PBEsol ΔSCF on r2SCAN+rVV10 geometries run on hydroxylated (001) surface of anatase TiO2 with 4.7 terminal OH groups per nm², O atom (bonded to C, and to Ti of the surface) of intact adsorbed butanal, coverage 0.78 per nm² (remark: the real surface's full reconstruction is left out; at best metastable, as a reacted form is lower; a bond of the surface opens) finished: core-level O 1s binding energy (from the vacuum level of the adsorbate-free surface, calibrated to one measured line) = 536.99 eV, core-level O 1s binding-energy shift (relative to the substrate's own line) = 1.30 eV
PBE0-D3(BJ)//ωB97X-D3(BJ) run on the gas-phase dissociative electron attachment e⁻ + Ni(CO)2(NCMe) → Ni(CO)2⁻ + MeCN, NCMe: acetonitrile (remark: not checked against measurements; the double hybrid and the other functionals disagree) finished: thermochemical threshold energy at 0 K = 0.38 eV
LAK on r2SCAN geometries run on amorphous mixed oxide of indium, gallium and zinc in the atomic proportions 1:1:4, In atom (with a share of the trapped electrons; neighbours O at 2.06, 2.09 and 2.13 Å; nearest metal Zn at 2.76 Å; 1.78 Å from the defect) at an O vacancy (charge 0; the missing O was bonded to 1 In and 2 Zn; nearest metals Zn at 1.6 Å, Zn at 1.7 Å, In at 1.8 Å, Zn at 2.8 Å and In at 3.0 Å) (remark: such values missed their lab check, which had only other elements; a learned potential made the glass; the sign means little, as η is near 1) finished: quadrupole coupling C_Q of ¹¹⁵In = -165 MHz, field-gradient asymmetry η = 0.87
DFT-PBEsol run on cluster of 4 Mn atoms on a single layer of 1T-HfS2, lowest form found, unreacted with the surface (remark: the same calculation in r2SCAN+rVV10 missed its lab check; its magnetic state differs between methods) finished: binding energy per atom against isolated adatoms (positive if bound) = -0.41 eV, energy to detach one atom as an isolated adatom = -0.85 eV, binding energy per atom against free atoms (positive if bound) = 2.99 eV, energy to split into adsorbed clusters of 2 and 2 atoms = -0.22 eV
r2SCAN with semicore states run on a-Ga-Zn-O (cation ratio Ga:Zn = 1:1), O atom (bonded to 2 Ga and 1 Zn at 1.81 to 1.93 Å), defect-free, quenched sample 3 (remark: such values missed their lab check; a learned potential made the glass) finished: quadrupole coupling C_Q of ¹⁷O = 5.27 MHz
DFT-r2SCAN run on amorphous mixed oxide of indium, gallium and zinc in the atomic proportions 2:1:3, Zn atom (bonded to 4 O and 1 H; to 5 O without the defect; 2.17 Å from the defect) at interstitial H (charge -1; as H on metal; nearest metals Zn at 1.9 Å, In at 1.9 Å, Zn at 2.1 Å, Zn at 2.2 Å and In at 3.4 Å) (remark: not checked against measurements; a learned potential made the glass; usually not the lowest form at this charge; includes a lasting rearrangement of the glass; without the cell's charged background, about 0.2 eV higher per unit of positive charge; with the core hole its sign may differ) finished: initial-state Zn 1s binding-energy shift (relative to its element's mean in the defect-free film) = -0.14 eV, initial-state Zn 1s binding-energy shift (relative to the same atom without the defect) = 0.10 eV
DFT-r2SCAN run on Cr at the Σ19 (116) symmetric tilt grain boundary about [1-10] in bcc Mo, one solute atom per 0.61 nm² (remark: only its sign was checked against measurements) finished: Rice-Wang change in the work of separation per solute atom (negative if embrittling) (solute left where the cleavage finds it) = 0.14 eV, change in the work of separation per area (solute left where the cleavage finds it) = 0.04 J/m²
RPBE on r2SCAN+rVV10 geometries run on single Bi atom on unsupported 1H-phase MoTe2 monolayer with one substitutional O at an upper-face Te site (remark: not checked against measurements; assumes that the spin changes freely) finished: barrier to pass through the sheet from where it lands (from above) = 3.18 eV, barrier to pass through the sheet from where it lands (from below) = 3.19 eV
DFT-r2SCAN run on amorphous mixed oxide of indium, gallium and zinc in the atomic proportions 3:2:1, O atom (bonded to 3 In and 1 Zn; 2.66 Å from the defect) at an O vacancy with one H 2.3 Å away (charge -1; as H on metal; the missing O was bonded to 2 In and 2 Ga; the metals nearest to the vacant site are In at 1.8 Å, Ga at 2.2 Å, In at 2.4 Å, Ga at 2.4 Å and In at 2.8 Å) (remark: not checked against measurements; a learned potential made the glass; metals trap two of the electrons, and in HSE06 such forms are almost never as stable as charge +1; without the cell's charged background, about 0.2 eV higher per unit of positive charge; with the core hole its sign may differ) finished: initial-state O 1s binding-energy shift (relative to its element's mean in the defect-free film) = 0.44 eV, initial-state O 1s binding-energy shift (relative to the same atom without the defect) = 0.29 eV
rev-vdW-DF2 run on bare rutile GeO2(110), ordered monolayer of the sulfonic acid C6H6O3S (R-SO3H → RSO3* + H*, R = phenyl, H* on a surface anion), 2.8 molecules per nm², 1 per cell (remark: this kind of calculation missed its lab check; sensitive to the slab's thickness; such changes were mostly too negative) finished: change in work function on coating (the step in the vacuum level, with no band bending) = -2.41 eV
r2SCAN+rVV10 run on an SnS-type monolayer of Si2SSe (Si and S above, Si and Se below), relaxed from a polar start (remark: not checked against measurements; another form is lower than the polar one) finished: Si-S distance (Si with 5 neighbors) = 2.32 Å, shortest Si-Se distance (Si with 5 neighbors) = 2.41 Å, longest Si-Se distance (Si with 5 neighbors) = 3.56 Å, Si-S distance (Si with 3 neighbors) = 2.31 Å, Si-Se distance (Si with 3 neighbors) = 2.48 Å
r2SCAN+rVV10 run on bare Ru(0001), band of the C-H stretch of CH bonded to two C and two Ru (2 modes per cell) at the reacting site after the step RuCp2 → C10H9Ru* + H* (RuCp2 dissociates at a C-H bond of a ring), 1.0 nm² cell (remark: not checked against measurements; the product may have lower forms) finished: infrared intensity (per cell, field normal to the surface) = 0.4 km/mol
DFT-PBEsol run on isolated Al(ads) at step B (triangular microfacet) of Hf(0001) finished: distance to the nearest Hf atom (at the step's foot) = 2.79 Å, magnitude of its Hirshfeld spin moment (at the step's foot) = 0.00 μB
DFT-r2SCAN run on amorphous mixed oxide of indium, gallium and zinc in the atomic proportions 2:1:2, metal atom (of those within 4 Å) whose 1s level changes most at an O vacancy (charge +2) (remark: such values missed their lab check; a learned potential made the glass; some sites include a lasting rearrangement of the glass) finished: size of the quadrupole coupling C_Q of ⁷¹Ga (mean over 4 sites where that is Ga) = 22.7 MHz, size of the quadrupole coupling C_Q of ⁷¹Ga (lowest of 4 sites where that is Ga) = 18.1 MHz, size of the quadrupole coupling C_Q of ⁷¹Ga (highest of 4 sites where that is Ga) = 34.9 MHz, scatter (1σ) of the size of the quadrupole coupling C_Q of ⁷¹Ga (over 4 sites where that is Ga) = 8.1 MHz
DFT-r2SCAN run on alpha-quartz silicon(IV) oxide, Hf substituting for Si neighboring a vacant O site (Hf_Si–Va_O), charge +2 (remark: such values missed their lab check; an unsure alignment) finished: initial-state O 1s binding-energy shift from the perfect crystal (one atom 4.7 Å from the defect's centre) = 3.82 eV, initial-state O 1s binding-energy shift from the perfect crystal (one atom 4.9 Å from the defect's centre) = 2.25 eV, initial-state O 1s binding-energy shift from the perfect crystal (one atom 5.0 Å from the defect's centre) = 2.40 eV, initial-state Si 2p binding-energy shift from the perfect crystal (one atom 5.8 Å from the defect's centre, the lower in value of 2 sorts there) = 2.09 eV, initial-state Si 2p binding-energy shift from the perfect crystal (one atom 5.8 Å from the defect's centre, the higher in value of 2 sorts there) = 2.21 eV, initial-state O 1s binding-energy shift from the perfect crystal (one atom 7.2 Å from the defect's centre) = 1.87 eV
PBE0-D3(BJ)//ωB97X-D3(BJ) run on the product complex of the gas-phase ligand exchange Co(Me-amd)2 + SiH2Cl2 → Co(Me-amd)Cl + SiH2ClN(C(CH3)(NCH3))(CH3), quartet; Me-amd: N,N'-dimethylacetamidinate (remark: not checked against measurements) finished: enthalpy at 298 K relative to the separated reactants = -105.2 kJ/mol